First-principles data

CsNp2F8 (C2/m) / r2SCAN+U / V/N 16.6 Å^3/atom
L21 Co2ZrSn / r²SCAN / heat of formation -0.40 eV atom⁻¹
SrMn5As3 (Cmcm) / r²SCAN / Sr 4d PDOS at E_F (states/eV/Sr atom) 0.52 / Mn 3d PDOS at E_F (states/eV/Mn atom) 0.58 / As 4s PDOS at E_F (states/eV/As atom) 0.010 / As 4p PDOS at E_F (states/eV/As atom) 0.062
Co5Cu (Amm2) / r²SCAN / EFG tensor eigenvalue V_zz for Cu -0.33 ×10²¹ V/m² / η_Q(Cu) 0.55 / magnitude of e²qQ/h at the Cu site 1.73 MHz / highest zero-field quadrupole resonance frequency of the Cu nuclei 0.909 MHz
RbLa2Br6 (C2/m) / r2SCAN+rVV10 / m* of holes at 2° from the a-axis 0.66 m_e / effective hole mass parallel to b 2.2 m_e / hole effective mass at 2° from the normal to the ab plane 22 m_e
Mn3V(PO4)6 (R3) / r2SCAN+U / EFG tensor eigenvalue V_zz for V -0.16 ×10²¹ V/m² / η_Q(V) 0.01 / magnitude of e²qQ/h at the V site 0.198 MHz / highest zero-field quadrupole resonance frequency of the V nuclei 0.043 MHz
KHgPuS3 (Cmcm) / r2SCAN+rVV10 / N_V (300 K) 1.1e+20 cm⁻³ / valence-band separation E_v1 − E_v2 within the VBM spin channel 0.00 eV / energy separation between the spin-up and spin-down valence-band maxima 1.50 eV
Fe4Pd15Ag (P4/mmm) / r²SCAN / V/N 14.6 Å^3/atom
Sr3Pt3Al2 (Pnma) / r²SCAN / Sr 4d PDOS at E_F (states/eV/Sr atom) 0.26 / Pt 5d PDOS at E_F (states/eV/Pt atom) 0.11 / Al 3p PDOS at E_F (states/eV/Al atom) 0.38
CsMgTiBr6 (C2) / r2SCAN+U+rVV10 shifted to the HSE06 gap / principal refractive index at 589 nm (axis inclined 37° to c) 1.80 / real part of the refractive index at 589 nm with the electric field 38° off the a axis 1.82 / refractive index along the b axis at 589 nm 1.83
Y5MgCu4 (P4/mmm) / r²SCAN / mean atoms-in-molecules (AIM) basin volume for Y 18.1 Å³ / mean atoms-in-molecules (AIM) basin volume for Mg 29.1 Å³ / mean atoms-in-molecules (AIM) basin volume for Cu 25.7 Å³
HoNiSn (Pnma) / r²SCAN / elastic constant C11 160 GPa / elastic constant C12 47.5 GPa / elastic constant C13 65.8 GPa / elastic constant C22 161 GPa / elastic constant C23 102 GPa / elastic constant C33 158 GPa